Simulation summary

B2 RhBe
functional: PBEsol
modulus of rigidity: 115 GPa
Young's modulus: 296 GPa

monoclinic Lu2UO6 (P2/c), temperature: 900, bands: hse06, carriers: electrons, doping: 19
functional: AMSET without the carriers' screening of phonons (r2SCAN's bands fitted to HSE06's, with spin-orbit coupling)
electron mobility at 900 K (AMSET): 0.0 cm2/V·s
electron mobility μe at 900 K along the second-highest-mobility axis (AMSET): 0.0 cm2/V·s
relative contribution of polar optical phonons to electron scattering in the pure crystal at 900 K: 98 %
Fröhlich scattering rate for electrons in the pristine material at 900 K: 758.4 per ps
μn from AMSET at 900 K and 10¹⁹ electrons/cm³: 0.0 cm2/V·s
electron conductivity σn at 900 K (10¹⁹ electrons/cm³, AMSET): 0.00 S/cm

tetragonal Cu2AlBSe4 (I-4)
functional: Boltzmann equation in r2SCAN+rVV10
wave-like tunneling fraction of the lattice thermal conductivity at room temperature from the Boltzmann transport equation with r2SCAN: 2.25 %
ratio of largest to smallest principal lattice thermal conductivity at room temperature from the phonon Boltzmann equation at the r²SCAN level: 1.07
lattice thermal conductivity along the least conductive direction at room temperature (BTE, r2SCAN): 5.38 W/(m K)
mean fractional phonon linewidth at room temperature from r²SCAN Boltzmann transport calculations: 1.70 %
average lattice thermal conductivity at room temperature from the Boltzmann transport equation with r2SCAN: 5.50 W/(m K)

Hf2Pd (I4/mmm), spin-orbit: if heavy
functional: Eliashberg theory (on r2SCAN's linear response, with PBEsol's spin-orbit correction)
superconducting critical temperature Tc (isotropic Migdal–Eliashberg, r2SCAN, with any spin–orbit coupling correction): 0.0 K
r2SCAN superconducting critical temperature from the anisotropic Eliashberg equations with any spin–orbit coupling (SOC) correction applied: 0.1 K
r2SCAN electron-phonon coupling constant λ including any spin-orbit correction: 0.36
r2SCAN logarithmically averaged phonon energy ħω_log, with the spin-orbit coupling correction if any: 10.9 meV
linear specific heat coefficient γel (r2SCAN, incl. any SOC correction): 5.37 mJ/(mol K²)
electron–phonon coupling constant times mean square phonon energy: 56.5 meV²

monoclinic Sc6CN2 (C2/m)
functional: anisotropic Eliashberg theory in r2SCAN
r2SCAN superconducting critical temperature from the anisotropic Eliashberg equations with any spin–orbit coupling (SOC) correction applied: 0.0 K

SbB3O6 (C2)
functional: r2SCAN
ΔHf: -2.29 eV atom⁻¹

monoclinic Li5NbO5 (C2/m)
functional: Boltzmann equation in the hybrid HSE06
κC/(κP + κC) at room temperature (phonon BTE, HSE06): 23.44 %
lattice thermal conductivity anisotropy ratio κ_max/κ_min at room temperature (BTE, HSE06): 2.35
HSE06-BTE phonon thermal conductivity at room temperature, minimised over all directions: 2.30 W/(m K)
average phonon broadening relative to mode frequency at room temperature from the BTE with the HSE06 hybrid functional: 6.80 %
HSE06 lattice thermal conductivity κ_lat at room temperature, averaged over x, y and z: 3.41 W/(m K)

La3Te4 (I-43d)
functional: PBEsol
modulus of rigidity: 29 GPa
Young's modulus: 75 GPa

Sm3GaO6 (Cmc21)
functional: BSE on r2SCAN
linear dichroism at the O 1s absorption edge: 1.56 Mb
BSE depth of the lowest-energy O K-edge XAS peak below the CBM: 0.3 eV

monoclinic SrSn3Se4 (Pm)
functional: AMSET without the carriers' screening of phonons (r2SCAN's bands fitted to HSE06's, with spin-orbit coupling)
p-type carrier mobility at 600 K computed with AMSET: 35 cm2/V·s
AMSET power factor S²σ at optimal hole doping at 600 K: 4.5 μW/(cm K²)
AMSET thermopower at 600 K for 10¹⁹ cm⁻³ hole doping: 264 μV K⁻¹
figure of merit zT at 600 K and optimal hole doping, using an assumed value of κl: 0.24
second-best-axis μp at 600 K computed with AMSET: 43 cm2/V·s
hole POP scattering rate at 600 K (undoped crystal): 146.9 per ps

tetragonal indium monotelluride (I4/mcm)
functional: PBEsol
modulus of rigidity: 17 GPa
Young's modulus: 41 GPa

Fe6Ga (R-3m)
functional: r2SCAN+rVV10
largest site-resolved magnetic moment: 2.75 μ_B
magnetic polarization J: 2.14 T
abs((N_↑ − N_↓)/(N_↑ + N_↓)) at EF: 17 %
energy gain of the FM state over the most stable alternative spin configuration: 69 meV per magnetic atom